Calculated properties

CoTc2TiV2 (P-3m1, #164) by DFT-r2SCAN => modulus of elasticity in shear 110 GPa, Young's modulus 284 GPa
Cs2MgSi4Te8 (I-42m) by DFT-r2SCAN => modulus of elasticity in shear 3 GPa, Young's modulus 8 GPa
B4C4Nb3Ta2Ti2 (Immm, #71) by DFT-r2SCAN => heat of formation -0.9 eV/atom
ordered In0.875Al0.125As (P213, #198) by r²SCAN+rVV10 => heat of formation -0.4 eV/atom
Sr3Y2Mo3O6N6 (Ia-3) by DFT-HSE06 => theoretical smallest direct band-gap energy E_g,dir 3.52 eV, theoretical E_gap with SO coupling 3.51 eV
Lu4O35STa12 (Cm, #8) by DFT-HSE06 => theoretical E_gap with SO coupling 2.99 eV, ρ_calc 8.96 g/cm³, E_hull (compound itself excluded from the hull) 33 meV atom⁻¹
CsI5Th2 (P-1, #2) by r²SCANh => heat of formation -1.4 eV/atom
AlGa2Ni3 (Cmmm, #65) by DFT-PBEsol => bulk modulus B_0 176 GPa
C4Hf3U (R-3m, #166) by DFT-r2SCAN => heat of formation -0.9 eV/atom
CuMn15Se15Br (Cm) by DFT-HSE06 => mean atomic volume 26 Å3/atom
Pt7Rh2Sc3 (P4/mmm, #123) by DFT-r2SCAN => magnetic moment per atom 0.0 μB/atom
GeSiS3 (Pc) by r²SCAN+rVV10 => ρ_calc 2.71 g/cm³, E_hull (compound itself excluded from the hull) 41 meV atom⁻¹, cohesive energy 4.14 eV/atom
Ba7F12I2 (P-3m1, #164) by r²SCAN+rVV10 => STH level depth 1.45 eV, hole self-trapping energy 0.46 eV, self-trapped hole (STH) migration energy 0.00 eV
RuTeSe (Pbca), (100) surface by DFT-r2SCAN => surface energy γ 1.0 J/m^2
Ba3HNb8O13 (Cmmm, #65) by DFT-r2SCAN => modulus of elasticity in shear 101 GPa, Young's modulus 255 GPa
Al2AsInMgSe4 (P1, #1) by r²SCAN+rVV10 => bulk modulus B_0 40 GPa
Ga4KPt3 (P4/mmm, #123) by r²SCAN+rVV10 => magnetic moment per atom 0.0 μB/atom
Cs2PtTe2S (P-1) by r²SCAN with spin-orbit coupling => proportion of Rashba-type spin texture at the CB edge calculated with r²SCAN 0.00 %, r2SCAN VBM valley splitting 0.000 meV
Mg3Mo6As2Se6 (R-3) by DFT-r2SCAN => ρ_calc 6.14 g/cm³, cohesive energy 4.18 eV/atom
Ba2CaLi2N6Si2Sr (C2/c, #15) by DFT-r2SCAN => heat of formation -1.1 eV/atom
Mg2SnTe3 (P63/mmc) by r²SCAN+rVV10 => magnetic moment per atom 0.0 μB/atom
B3Ni4(100) (Pnma, #62), treated as non-magnetic by DFT-r2SCAN => surface energy γ 2.5 J/m^2
LiCuZnTe2 (P-4m2), no spin by DFT-HSE06 => heat of formation -0.5 eV/atom
Mn3Nb8O16 (Pmna) by DFT-r2SCAN => theoretical bandgap 0.0 eV